Compound	Symmetry	Functional	B0 [GPa]
Sc2SnTe3Se	R3m	r²SCAN	24
AgTa3O8	P-1	GGA-PBEsol	156